{"formula": "a-Al0.5Zr0.5O1.5N0.17/GaN stack", "xc": "r2SCAN with hybrid band edges", "remark": "a learned potential made the glass", "hole tunneling barrier [eV]": 0.527}
{"formula": "a-Al2O3 with a Hf3Al metal gate", "xc": "r2SCAN with HSE06 band edges", "remark": "a learned potential made the glass; doubtful", "p-SBH [eV]": 4.717}